Simulation summary

DFT-r2SCAN predicts that ZnGa2SnN4 (I-42m) has a calculated E_gap of 1.08 eV.

DFT-HSE06 gives Zn2GaO2N (Cmc2_1) a calculated E_gap of 2.38 eV.

r2SCAN+rVV10 predicts that TlIn2GaTe4 (I222) has a calculated E_gap of 0.30 eV.

r2SCANh predicts that Sb3AsTe6 (R3m) has a calculated E_gap of 0.61 eV.